crystal; symmetry; case; theory; ρ [g cm⁻³]; cohesive energy per atom [eV atom⁻¹]; D(EF) [per eV per atom]
CeOs4Sb12; Im-3; non-spin-polarized; r²SCAN; 9.61; 4.17; 0.121